{"formula": "grain-boundary Pb in bcc Mo, S3 (112)[11̄0] symmetric tilt boundary", "case": "one solute atom per 0.73 nm²", "xc": "r²SCAN", "remark": "only its sign was checked against measurements", "solute-induced change in the work of separation per solute atom in the Rice-Wang model, lowest-energy site on either fracture surface (negative = embrittling) [eV]": -3.37, "change in work of separation per unit area (solute at its most stable site on either fracture surface) [J/m^2]": -0.74}